Computed values

1. tetragonal La2Au4GaGe3 (P-4m2, tetragonal), Tl-on-Ga substitution, 1 of 4 replaced: r2SCAN DOS within ~0.4 eV of EF 0.354 states/eV per atom
2. Zr2Co (I4/mcm): WC DOS within ~0.4 eV of EF 1.134 states/eV per atom
3. hexagonal Nb2V3Al (P63/mmc, hexagonal): r2SCAN DOS within ~0.4 eV of EF 1.031 states/eV per atom
4. monoclinic ZrFe5Ga7 (C2, monoclinic): HISS DOS within ~0.4 eV of EF 0.258 states/eV per atom, spin polarisation in the vicinity of the Fermi level -17.58 %, maximum local spin moment 3.058 μB
5. HfZrTi4N6 (P3m1): SOGGA DOS within ~0.4 eV of EF 0.396 states/eV per atom
6. tetragonal MgPt2 (I41/amd, tetragonal), Al-on-Mg substitution, 1 of 8 replaced: r2SCAN+rVV10 DOS within ~0.4 eV of EF 0.393 states/eV per atom
7. rhombohedral Ca2RuZn3 (R-3m, rhombohedral), Eu-on-Ca substitution, 1 of 8 replaced: PBEsol+SOC DOS within ~0.4 eV of EF 0.664 states/eV per atom, total spin moment ms of the cell 6.981 μB, maximum local spin moment 6.457 μB, largest single-atom μ_orb (magnitude) 0.425 μB
8. tetragonal La3Ga4Cl (I4/mcm, tetragonal), Se-on-Cl substitution, 1 of 4 replaced: PBEsol DOS within ~0.4 eV of EF 0.401 states/eV per atom
9. trigonal Zr5Si3 (P-31m, trigonal), Al-on-Si substitution, 1 of 18 replaced: PBEsol DOS within ~0.4 eV of EF 0.527 states/eV per atom
10. hexagonal Hf5Si3 (P63/mcm, hexagonal), Fe-on-Si substitution, 5.56% Fe doping: PBEsol DOS within ~0.4 eV of EF 0.569 states/eV per atom, spin polarisation in the vicinity of the Fermi level -1.44 %, total spin moment ms of the cell 0.984 μB, maximum local spin moment 0.881 μB
11. rhombohedral Zr2Al2Si2C5 (R-3m, rhombohedral), Ge-on-C substitution (4-fold site), 1 of 15 replaced: r2SCAN+D3(BJ) DOS within ~0.4 eV of EF 0.170 states/eV per atom
12. tetragonal TaMoN (P4/nmm, tetragonal), Pt-on-Mo substitution, 1 of 8 replaced: HSE06 DOS within ~0.4 eV of EF 0.271 states/eV per atom
13. tetragonal Sr2MgIn3Al4 (P-4m2, tetragonal), Sn-on-Al substitution (site 1 of 3), 1 of 16 replaced: PBEsol DOS within ~0.4 eV of EF 0.293 states/eV per atom
14. monoclinic Ti3Ta2Nb2N7 (Cm, monoclinic), neutral missing N atom (next to 3 Nb, 2 Ta and 1 Ti), cell size N_atoms = 42: r2SCAN DOS within ~0.4 eV of EF 0.479 states/eV per atom
15. TaW3S2Se6 (P3m1), neutral Se vacancy (site 2 of 6), 36-atom cell: rev-vdW-DF2 (remark: doubtful: the average over energy may be far from the value at the Fermi level itself, and can even change the other way) DOS within ~0.4 eV of EF 0.245 states/eV per atom
16. TmNi4Au (F-43m): PBEsol (remark: doubtful: the cells may be in different spin or electronic states, so their differences needn't come from the stated change) DOS within ~0.4 eV of EF 2.240 states/eV per atom, spin polarisation in the vicinity of the Fermi level -59.04 %, maximum local spin moment 1.576 μB
17. tetragonal Pd14ZnAl (P4/mmm, tetragonal), Pt-on-Pd substitution (site 1 of 5), 1 of 28 replaced: WC DOS within ~0.4 eV of EF 1.145 states/eV per atom
18. C15 NbCo2, Lu-on-Nb substitution, 1 of 8 replaced: PBEsol DOS within ~0.4 eV of EF 1.442 states/eV per atom, spin polarisation in the vicinity of the Fermi level -5.34 %, total spin moment ms of the cell 3.454 μB, maximum local spin moment 0.236 μB
19. trigonal Hf3Co2Zn3 (P31m, trigonal): TM DOS within ~0.4 eV of EF 0.682 states/eV per atom
20. tetragonal Ti5Te4 (I4/m, tetragonal): r2SCAN DOS within ~0.4 eV of EF 0.851 states/eV per atom
21. monoclinic ordered In0.6Ga0.4Te (C2/m, monoclinic), Sb-on-In substitution (site 1 of 2), 16.7% Sb doping: r2SCAN DOS within ~0.4 eV of EF 0.392 states/eV per atom
22. orthorhombic Mg2Au (Pnma, orthorhombic), neutral native Mg interstitial, cell size N_atoms = 24: WC DOS within ~0.4 eV of EF 0.301 states/eV per atom
23. trigonal Pt4Cu2Al9 (P3m1, trigonal), neutral missing Al atom (site 8 of 9), cell size N_atoms = 45: r2SCAN+D3(BJ)-ATM+SOC DOS within ~0.4 eV of EF 0.206 states/eV per atom
24. orthorhombic Fe8Pt3Ni (Pmmm, orthorhombic), neutral missing Pt atom (next to 10 Fe and 2 Ni), cell size N_atoms = 48: PBEsol DOS within ~0.4 eV of EF 1.113 states/eV per atom, spin polarisation in the vicinity of the Fermi level -32.16 %, total spin moment ms of the cell 91 μB, maximum local spin moment 2.752 μB